Calculated properties

We ran DFT (r2SCAN) on an O atom (bonded to 3 Ga at 1.87 to 1.93 Å) in amorphous InGaZnO4 (defect-free, quenched sample 3) (remark: such values missed their lab check; a learned potential made the glass) and found that its ¹⁷O QCC (C_Q) is 5.22 MHz and its asymmetry parameter of the nuclear quadrupole interaction is 0.27.